Task: estimate the r2SCAN result for Ni5BeB2 (I4/mcm).
Answer: ρ(300 K) for 8 nm × 8 nm wire (r2SCAN, SOC-corrected where applicable) 33.4 uOhm cm, Drude relaxation time at 300 K 16.0 fs, electrical resistivity due to phonon scattering at 77 K in the Ziman approximation, using r2SCAN with any correction for spin-orbit interaction 3.32 uOhm cm, r2SCAN plasma frequency 3.44 eV, phonon-limited TCR at 300 K (r2SCAN, including any SOC correction) 0.399 % per K and resistivity anisotropy ρ_max/ρ_min (r2SCAN, with any spin-orbit correction) 1.16

Task: estimate the r2SCAN result for CaLaZn₁₀ (No. 47).
Answer: ρ(300 K) for 8 nm × 8 nm wire (r2SCAN, SOC-corrected where applicable) 22.5 uOhm cm, electron Drude lifetime τD at T = 300 K from r2SCAN, with spin–orbit correction if any 9.7 fs, electrical resistivity due to phonon scattering at 77 K in the Ziman approximation, using r2SCAN with any correction for spin-orbit interaction 4.08 uOhm cm, unscreened free-carrier plasma energy (r2SCAN meta-GGA, any SOC correction included) 4.81 eV, phonon-limited TCR at 300 K (r2SCAN, including any SOC correction) 0.350 % per K and resistivity anisotropy ρ_max/ρ_min (r2SCAN, with any spin-orbit correction) 2.65